Calculated properties

| compound | space group | system | method | remark | result |
|---|---|---|---|---|---|
| tetragonal N1 Pd1 Sc1 Ti2 | I4/mcm | - | rSCAN | - | formation energy -1.23 eV per atom |
| rhombohedral C1 Ga1 V2 | R3m | - | HSE06 | - | volume 11.5 Å³ per atom |
| tetragonal B1 Sb1 Si2 | I-42d | - | r2SCAN+rVV10 | - | density of states within about 0.2 eV of the Fermi level 0.047 states/eV per atom |
| cubic Be1 Cu1 P1 | F-43m | - | PBEsol | - | hole mass (harmonic mean over directions) 0.260 m_e; shear modulus (Hill average) 48.42 GPa; Young's modulus (Hill average) 128.9 GPa; elastic constant C11 182.2 GPa; elastic constant C12 100.3 GPa |
| tetragonal Cu1 Mo2 Rh1 | P4/mmm | - | HSE06 | - | density of states within about 0.2 eV of the Fermi level 0.784 states/eV per atom; mean Fermi velocity 4.547 10⁵ m/s |
| monoclinic Hf1 S3 | P2_1/m | ε_[100] = +1%, uniaxial | rVV10 | - | energy relative to the unstrained cell 0.652 meV/atom; uniaxial stress, positive in tension 0.976 GPa |
| orthorhombic ordered PbSnSeTe0.5S0.5 | Pmm2 | - | r2SCAN | - | formation energy -0.48 eV per atom |
| monoclinic ordered CsRbAuAs0.5P0.5 | Pm | - | PBEsol | - | volume 32.8 Å³ per atom |
| In3Al2N3P2 | Cm | - | optB86b-vdW | doubtful: it includes the strain energy of another functional's geometry | formation energy -0.39 eV per atom |
| orthorhombic ordered Sn0.25Si0.25Ge0.5 | Pmn2_1 | - | PBEsol | - | highest zone-centre vibration of the computed cell 377.8 cm⁻¹; energy of mixing from SnGe and SiGe in the Pmna structure 36.67 meV/atom |
| cubic ordered MgZn0.75Cd0.25In | P-43m | - | r2SCAN+D4 | - | theoretical band gap 0.00 eV |
| Mg2Zn2Se3S | Pc | - | HSE06 | - | formation energy -1.17 eV per atom |
| monoclinic Al1 Nb1 O4 | P2/c | - | LDA | doubtful | hole mass (harmonic mean over directions) 2.007 m_e |
| tetragonal Co1 Fe8 | I4/mmm | - | EAM (force field) | - | volume 11.7 Å³ per atom |
| trigonal Cd2 Te3 Zn1 | P3m1 | +0.5% (0001) biaxial strain | B3LYP | - | theoretical smallest direct gap 1.719 eV |
| monoclinic Ag3 Al2 Ga1 Se6 | C2 | - | vdW-DF3-opt1 | - | mean electron effective mass 0.06 electron masses |